Simulation summary

When a neutral O interstitial in Pd in Fm-3m (27-atom cell) is calculated with DFT (PBEsol) (remark: doubtful), the DOS within ~0.4 eV of E_F is 1.546 states/eV per atom.